r2SCAN on r2SCAN+rVV10 geometries predicts that the adsorbed product of the step O-H* + O-SiMe2(NMe2)* → (O)2SiMe2* + HNMe2 (earlier: SiMe2(NMe2)2 binds at O-H and loses NMe2 as HNMe2) on amorphous SiO₂ with 4.1 OH groups/nm² (coverage 0.69 per nm²) (remark: one small patch, and a learned potential made the glass; the surface is metastable, as it has a lower form; the product may have lower forms) has an adsorbate-induced vacuum level shift relative to the adsorbate-free surface of -0.29 eV.

GGA-PBEsol gives wurtzite GaN with La on 4.17% of the cation sites (stress-free, one quasi-random Ga46La2N48 cell) (remark: the same calculation in r2SCAN+rVV10 missed its lab check) an ε∞ perpendicular to c of 6.11 and an electronic contribution-only relative permittivity ε∞,33, 3 ∥ c of 6.28.

r2SCAN+rVV10 gives a single Mo atom adsorbed on the S side of free-standing 2H Janus MoSSe monolayer (remark: the same atoms are lower as another defect; such values missed their lab check) a (+1/0) donor level above the valence band of 1.10 eV, a donor ionization energy (+1/0) of 0.56 eV, a defect level ε(+1/0) with respect to the vacuum level of -4.78 eV, an acceptor ionization energy (0/-1) of 1.92 eV, a (0/-1) acceptor level below the conduction band of -0.25 eV and a defect level ε(0/-1) with respect to the vacuum level of -3.96 eV.

optB88-vdW//rev-vdW-DF2 gives the reaction Ni(iPr-dad)2(g) + 4 SiH3Cl(g) → NiSi2(s) + 4 CH3C(CH2)NH2(g) + 2 SiCl2(g) + 2 C2H4(g) + 4 H2(g) (iPr-dad: 1,4-diisopropyl-1,4-diazabutadiene) (remark: this method missed its lab check, putting depositions too far uphill) an electronic energy change of the reaction, ΔE of 3.62 eV, a reaction Gibbs energy at 200 °C with all gaseous species at partial pressures of 1 bar of -1.89 eV, a reaction Gibbs energy at 300 °C with all gaseous species at partial pressures of 1 bar of -3.00 eV and a reaction Gibbs energy at 400 °C with all gaseous species at partial pressures of 1 bar of -4.10 eV.

scalar-relativistic LDA predicts that an isolated pair of neutral Pd and Ta atoms (lowest electronic state found, relative to the separate atoms) (remark: not checked against measurements) has an energy relative to the separated atoms at R = 0.4 Å of 7553.8 eV, an energy relative to the separated atoms at R = 0.45 Å of 5229.6 eV, an energy relative to the separated atoms at R = 0.5 Å of 3678.1 eV, an energy relative to the separated atoms at R = 0.6 Å of 1964.0 eV, an energy relative to the separated atoms at R = 0.7 Å of 1116.2 eV and an energy relative to the separated atoms at R = 0.8 Å of 646.5 eV.

r²SCAN gives an O atom (of a hydroxyl; neighbours Ga at 1.89 Å (which has 4 O), Ga at 1.94 Å (5 O); H at 0.998 Å; 1.0 Å from the defect) at an O vacancy holding two H (charge +2; as one H on metal and a hydroxyl; the missing O was bonded to 3 Ga; nearest metals Ga at 1.8 Å, Ga at 1.9 Å, Ga at 2.2 Å, Ga at 2.8 Å and Ga at 2.9 Å) in Ga₂O₃ in the amorphous phase (remark: not checked against measurements; a learned potential made the glass; without the cell's charged background, about 0.2 eV higher per unit of positive charge; with the core hole its sign may differ) an O 1s binding energy shift in the initial-state approximation, relative to the O mean in the pristine film of 0.68 eV and a defect-induced initial-state shift in the O 1s binding energy of the same atom of 0.53 eV.

RPBE gives the Σ11 (113)[1-10] symmetric tilt grain boundary in rock-salt TaC (remark: not checked against measurements) a GBE (grain boundary energy) of 1.752 J m⁻².

r2SCAN molecular dynamics predicts that the recoil ejection of CuF from the surface of initially bare Cu(111), then modified (added F: 9.1 per nm²) (kick along the outward normal to the group CuF as a whole with ligands that it shared with its neighbours, which has 9 Cu-Cu, 1 Cu-F and 2 F-Cu bonds to the surface and whose Cu lies 1.33 Å below the highest atom, 0.66 nm² cell at 0 K, one trajectory after a recoil of 6.213 eV) (remark: may be off, as the trajectory didn't conserve energy well) has a sphere-integrated magnetic moment on the CuF fragment after 138.24 fs of 0.00 μB and a sphere-integrated magnetic moment on the CuF fragment after 172.67 fs of 0.00 μB.

HSE gives interstitial Mo (Moᵢ) in zinc blende AlAs (F4̄3m, #216) (remark: a lower state may be missing; this method missed its lab check on levels) a spectral width of the emission at T = 300 K (e⁻ capture, initial q = +1) of 0.25 eV.

r2SCAN-D4//ωB97X-D3(BJ) predicts that the electron-impact fragmentation of W(C₂H₄)(CO)₅ gas into the anion W(C₂H₄)(CO)₄⁻ and the cation CO⁺ (remark: not checked against measurements) has a thermochemical reaction threshold ΔE(0 K) of 13.69 eV.

PBE0-D3(BJ)//ωB97X-D3(BJ) gives the gas-phase dissociative ionization e⁻ + TeMeCl → TeMe⁺ + Cl + 2 e⁻ (remark: not checked against measurements) a thermochemical reaction threshold ΔE(0 K) of 10.97 eV.

transition-state theory on rev-vdW-DF2//r2SCAN+rVV10 gives aniline adsorbed on amorphous InGaZnO₄ with 6.9 OH/nm² (1.16 nm² cell, gas at 10 Pa) (remark: not checked against measurements; one patch of a glass that a learned potential made; the slab has a lower form) a log₁₀ of the equilibrium fractional surface coverage of the undissociated molecule at 250 °C, reactions excluded of -5.8.

RPBE gives a cluster of 5 Ag atoms on TiN(111) where the next N layer is replaced in full by NH (unreacted with the surface) (remark: the same calculation in r2SCAN+rVV10 missed its lab check; a larger cell may hold a lower, longer shape; an idealized termination) an energy of the heaped or upright form less the flat-lying form of 0.51 eV.

r²SCAN predicts that Nb (Im-3m) (in shear on (001) along [100], other stresses relaxed) (remark: this method missed its lab check; the structure may change to another form before the highest stress) has a normalized ideal shear strength τ_max/G of 1.217.

optB88-vdW//rev-vdW-DF2 gives Al(CH3)2Cp adsorbed on Al/Ir-terminated IrAl(110) (remark: the same calculation in rev-vdW-DF2 missed its lab check) a formation energy (against Al(CH3)2Cp(g)) of -2.75 eV and an E_form (ref. Al(s), CH₄(g), H₂(g)) of 4.09 eV.

PBEsol ΔSCF on r2SCAN+rVV10 geometries gives a surface Zr atom (bonded to 6 O, and to F of the adsorbate; 1.3 Å below the adsorbate-free surface's top heavy atom; one of 2 alike) beside reacted SiF4 (split into F3Si (on O and Zr) and F (on Zr)) on bare monoclinic-phase ZrO₂ (1̄11) substrate (coverage 0.75 per nm²) (remark: its lab check passed, but had no case like this; other products may be lower; less sure for a transition metal in a compound) a Zr 3d5/2 relative binding energy (substrate line set to zero) of 0.12 eV.